Computed values

At the vdW-DF3-opt1 level, tetragonal Ga<sub>2</sub>ZnMgSr (space group I-4m2) shows a DOS near E<sub>F</sub> (about ±0.2 eV) of 0.406 states/eV per atom.
According to LDA, the (010) surface of TiRh6Al5 (space group Cmmm) (19.0 Å film) has a DOS near E<sub>F</sub> (about ±0.2 eV) of 0.440 states/eV per atom.